Simulation summary

(NO)(BrOF4) [Pnma] was studied in r2SCAN+rVV10, where its Bader volume averaged over N sites equals 9.1 Å3, its Bader volume averaged over Br sites equals 10.8 Å3, its Bader volume averaged over O sites equals 15.6 Å3 and its Bader volume averaged over F sites equals 14.7 Å3.

Within r2SCAN meta-GGA, BaCd(SO₄)₂ [C2/m] is found to have a number of electrons in occupied 5p states per Ba atom of 6.0, a DOS-weighted average of E − E_VBM over occupied Ba 5p states of -10.46 eV, a number of electrons in occupied 4d states per Cd atom of 10, a DOS-weighted average of E − E_VBM over occupied Cd 4d states of -5.77 eV, a number of electrons in occupied 3p states per S atom of 1.2 and a DOS-weighted average of E − E_VBM over occupied S 3p states of -5.95 eV.

Within r2SCAN+U+rVV10, K₂AgCuCl₆ [C2/m] is found to have a cell volume per atom of 23.9 Å3/atom.

ScTa₂Pt₉ [P4/mmm] was studied in r2SCAN meta-GGA, where its bulk modulus B equals 257 GPa.

Within r2SCAN+rVV10, AgInCl₄ [P4̄2c] is found to have a computed electronic band gap of 2.73 eV.

Within r2SCAN+U, K₂PuBr₅ [Pnma] is found to have a μ_0M_s of 0.22 T.

La₂IrAuC [P4/mmm] was studied in r2SCAN meta-GGA, where its bulk modulus B equals 108 GPa.

Ni₆GaGe [P4/mmm] was studied in r2SCAN meta-GGA, where its bulk modulus B equals 209 GPa.